- trigonal Cu3Ni4Co3 in P3m1, -3% biaxial strain in the (0001) plane, other dimensions held: EAM (force field) strain energy E_s 27.78 meV atom⁻¹, direction-averaged in-plane stress σ_ip (positive for tension) -14.38 GPa
- orthorhombic Ni9Fe2Mn in Cmmm: r2SCAN total magnetic moment per atom 1.33 μB/atom
- monoclinic NiCo3Si4 in P21, +4.5% biaxial strain in the (100) plane: PBE+rVV10L computed band-gap energy 0.00 eV
- MgCdZn2O4 in Pmm2, -2% biaxial strain in the (100) plane: MACE-MPA-0 (machine-learned potential) strain energy E_s 5.977 meV atom⁻¹, direction-averaged in-plane stress σ_ip (positive for tension) -3.563 GPa
- monoclinic CrZr2HfN4 in C2/m: PET-OMat-S (machine-learned potential) K_0 242 GPa
- monoclinic PdPtSi2 in P21/m, -3% biaxial strain in the (010) plane, other dimensions held: PET-OMat-S (machine-learned potential) (remark: without LO-TO splitting) highest Γ-point phonon frequency 420 1/cm
- MoNiCuAl in Pmmm, +0.5% biaxial strain in the (001) plane: AM05 computed band-gap energy 0.00 eV
- sulvanite-type copper niobium sulfide: LDA isotropic Poisson ratio (VRH) 0.252, speed of sound (longitudinal, polycrystalline) 4.541 km s⁻¹, transverse sound velocity v_t of the polycrystalline aggregate 2.617 km s⁻¹, elastic Debye temperature θ_D 323.2 K